DFT results

Within r²SCAN, CaMgO2 (#166) is found to have a self-trapping energy EST of a hole of 0.35 eV and a position of the hole polaron level relative to the valence band edge of 1.36 eV.
Li2Ca2O3 (#71) was studied in DD-r²SCANH, where its difference between the lowest direct and fundamental band gaps (E_dir − Eg) in DD-r2SCANH equals 0.00 eV.
Within r²SCAN, BaPaF7 (#11) is found to have a formation energy of -4.16 eV per atom.
SrLaAl6 (#187) was studied in r²SCAN, where its mass density equals 3.49 g/cc, its energy relative to the most stable decomposition products equals 52 meV per atom, its E_coh equals 3.74 eV per atom and its electronic DOS g(EF) equals 0.44 per eV per atom.
SnCl2F2 (#139) was studied in r²SCAN+rVV10, where its electron DOS mass equals 0.67 m0, its lightest principal electron mass equals 0.69 m0, its electron effective mass in the heaviest direction equals 0.71 m0, its CB to CB+1 separation ΔE at the CBM k-point equals 5.00 eV, its density of states effective mass of holes mdh equals 18.90 m0 and its lowest hole effective mass in any crystal direction equals 5.61 m0.
Within r²SCAN+D4, tetragonal YOCl (P4/nmm) is found to have a calculated band gap of 5.57 eV.
A (105)-oriented surface of LaRh2Ge2 (#139) was studied in r²SCAN, where its surface formation energy equals 1.25 J/m^2.
A (0001)-oriented surface of CsAs4O6I (#191) was studied in band alignment in G0W0 (on r²SCAN's bands), where its ionisation potential of the most stable crystal face from one-shot GW equals 7.40 eV and its depth of the G0W0 quasiparticle conduction band edge below the vacuum level equals 2.84 eV.
Ge:Ga ([Ga] = 10^20 cm⁻³) grown at 700 °C was studied in VASP (PBEsol) (remark: an upper limit), where its log10 of the compensating charge concentration in cm⁻³ equals 12.
A (110)-oriented surface of SbO(AsO4) (#15) was studied in band alignment in G0W0 (on r²SCAN's bands), where its quasiparticle ionisation energy (IE) from G_0W_0 equals 12.15 eV and its depth of the G0W0 conduction band minimum below the vacuum level at the most stable surface equals 7.19 eV.
Within our DFT code (r²SCAN), WS2 with Ta impurities at 10^19.8 cm⁻³, grown at 650 °C under conditions corresponding to 0.3 on a scale from anion-poor (0) to anion-rich (1) is found to have a log10 p (cm^-3) of 19.80 and a supersaturation Δμ of -0.313 eV.
Within GGA-PBE, a (0001)-oriented surface of BaZnSi (#194) is found to have a surface formation energy of 0.72 J/m^2.